[PBEsol on r2SCAN geometries] AlIr in Pm-3m, vacancy-assisted manganese migration, on Ir's site, paired with a vacancy of Ir (remark: not checked against measurements; may not be converged with the cell's size): solute–vacancy binding energy (positive = attractive) = -0.21 eV
[PBEsol] Ti diffusion along the coincidence interface of Ir(111) with Ti-terminated TiN(111), matched at 16:13 surface cells, rotated by 13.9°, TiN strained by 0.8% and 0.8% (remark: the same calculation in r2SCAN missed its lab check; an idealized interface): energy of Ti in the substitutional position above its ground-state configuration there = 0.00 eV
[r2SCAN] MoP (molybdenum monophosphide) in P-6m2, substrate-free layer, 0.65 nm thick, parallel to the (11-20) plane, 4 atomic layers, with 5.6 Cl atoms/nm² adsorbed in an ordered layer on the top face, 300 K, current along [0001] (remark: not checked against measurements; magnetic here, unlike the bulk, perhaps spuriously; functionals differ widely on its moments; the adsorbed atoms are so close that they probably repel and overlap): conductance per unit width in the ballistic limit = 3.90 G₀/nm, Sharvin conductance per unit area = 0.466 ×10¹⁵ S/m², Sharvin conductance per unit area relative to the bulk value = 0.635, CRTA conductivity divided by the bulk value at identical τ = 0.369, majority-spin fraction of the ballistic conductance = 46 %, ballistic conductance normalized to the clean-film value in the same crystallographic direction = 0.802
[r2SCAN] Ta substituting for Co at the coincidence interface of Si-terminated CoSi2(111) with Ta-terminated WC-type TaN(0001), one solute atom per 0.86 nm², matched at 7:12 surface cells, rotated by 10.9°, TaN strained by -2.2% and -2.2% (remark: not checked against measurements; an idealized interface, with no sites tried inside the TaN; the conductor would break within itself first): free-surface segregation energy from its most stable form, off the lattice sites beside an empty Co site, in bulk CoSi2 (negative if bound) (solute on the CoSi2 fracture surface) = -0.88 eV
[r2SCAN] Sb at the bcc Mo Σ9 (221)[1-10] symmetric tilt GB, substituting for Mo 1.8 Å from the boundary plane, one solute atom per 0.89 nm² (remark: this method missed its lab check): ΔE_seg (bulk Mo substitutional reference, negative = exothermic segregation) = -0.72 eV
[ωB97M-V/SMD//B3LYP-D4] second intermediate species formed as H3PO4 splits the silicon–oxygen bond of SiF3-OSi(OH)3 (a cluster mimicking SiO2) in aqueous solution, no further explicit waters, etchant at 1 mol/L, associative path; at this point: adduct: Wiberg bond index of the Si–O bond to the leaving group = 0.34, partial charge on the central Si from IAO population analysis = 2.08 e, leaving-oxygen IAO charge = -0.83 e
[ωB97M-V/SMD//B3LYP-D4] intermediate in the aqueous oxidation of the Si-Si bond of Si(OH)3-Si(GeH3)3 (a cluster model of SiGe) by HO2⁻, 3 further explicit waters, etchant at 1 mol/L, multistep oxidation; at this point: adduct: Wiberg bond index of the Si–Si bond to the leaving group = 0.78, partial charge on the central Si from IAO population analysis = 1.56 e, leaving-silicon IAO charge = -0.13 e
[r2SCAN ΔSCF on HSE06 geometries] Si4O5N2 on Si(001), N atom (bonded to 3 Si at 1.72 to 1.77 Å; 3.3 Å from the defect's centre; 4.0 Å into the amorphous Si4O5N2 from the interface) at an N dangling bond (backed by two Si) with S in place of the N (charge 0; 4.0 Å into the amorphous Si4O5N2 from the interface) in a stack (remark: atoms' shifts narrowly missed their lab check; one small model of the interface): N 1s binding energy shift relative to the average inside the defect-free amorphous Si4O5N2 = 0.01 eV
[r2SCAN + Kubo-Greenwood on PBEsol geometries] Ru24W36N40 (amorphous), melt-quenched, atoms at rest (remark: this method missed its lab check on glasses; a learned potential made the glass): residual (temperature-independent) part of the resistivity = 238 μΩ·cm
[DD-r2SCAN] beta-gallia, defect pair of an oxygen vacancy and calcium on the gallium site, on the O site with 3 Ga neighbours at a mean 1.91 Å and the Ga site with 6 O neighbours at a mean 2.00 Å, net spin 0 μB at charge +1 and 1 μB at charge 0 (remark: one charge is never the lowest (negative U); such values missed their lab check): structural relaxation energy of the q = +1 state from the atomic positions of the q = 0 state = 2.11 eV
[PBEsol ΔSCF on r2SCAN+rVV10 geometries] clean Cu2O(111), N atom (bonded to 2 C and Hf) of intact adsorbed HfCp(NMe2)3, coverage 0.81 per nm² (remark: not checked against measurements; another termination may be more stable; the surface is metastable, as it has a lower form; partly dissociated, with a bond stretched by over 18%): N 1s core-level shift (CLS) vs. N bonded to 2 C and Hf in gas-phase CpHf(NMe2)3, averaged over 3 such atoms = 0.06 eV
[ωB97M-V//r2SCAN+rVV10] hydroxylated rutile SnO2(110), with 4.7 terminal OH and 4.7 bridging OH per nm², reaction O-ZnCl* + H2O → O-Zn(OH)* + HCl (co-reactant's ligand exchange; following O-H* + ZnCl2 → O-ZnCl* + HCl; the grafted Zn is bonded to one O and one OH of the surface), 1.29 nm² cell (remark: not checked against measurements; sensitive to the slab's thickness): ΔE_ads before reaction (negative if bound) = -1.11 eV, reaction energy at the most stable site found, from separated reactants to separated products = 1.11 eV